1. hydroxylated monoclinic HfO2(001), with 7.6 bridging OH per nm², reaction O-H* + O-Sn(NMe2)3* → (O)2Sn(NMe2)2* + HNMe2 (later ligand exchange; following O-H* + Sn(NMe2)4 → O-Sn(NMe2)3* + HNMe2; the grafted Sn is bonded to two O and one OH of the surface), 1.06 nm² cell: r2SCAN+rVV10 saddle-point distance R(H···N) of the bond formed in the reaction 1.50 angstrom, saddle-point distance R(O···H) of the bond broken in the reaction 1.10 angstrom, saddle-point distance R(Sn···N) of the bond broken in the reaction 2.17 angstrom, lower bound on the imaginary frequency of the transition state 547 1/cm